Simulation summary

r2SCAN+DMFT at 600 K with a fixed double counting gives Al4NiMn [I4_1/amd] (double counting: fixed, bands: r2scan, kelvin: 600) a resistivity's change with a tenth of the assumed scattering rate of 43 % and a paramagnet's electronic thermal conductivity at 600 K by DMFT of 6.6 W/(m K). r2SCAN+DMFT at 600 K with a fixed double counting gives antiperovskite HgMn3N (double counting: fixed, bands: r2scan, kelvin: 600) a resistivity's change with a tenth of the assumed scattering rate of 0.00 %, a paramagnet's power factor at 600 K by DMFT of 0.0 μW/(cm K²) and a paramagnet's electronic thermal conductivity at 600 K by DMFT of 6.3 W/(m K).